Computed values

compound	system	theory	remark	band position (harmonic approximation) [cm^-1]
α-cristobalite SiO2(101) with a single-silanol density of 4.9 nm⁻²	band of the bend of OH bonded to Si (the higher in wavenumber of 2 such; one mode per cell) at the reacting site after the step O-Hf(C5H5)(OH)2* + H2O → O-Hf(OH)3* + CpH (earlier: HfCp(NMe2)3 binds at O-H and loses NMe2 as HNMe2, then H2O replaces the grafted group's NMe2 with OH, releasing HNMe2 (twice)), computational cell 1.6 nm² in area	GGA-PBEsol	such values missed their lab check in r2SCAN+rVV10; the product may have lower forms	1133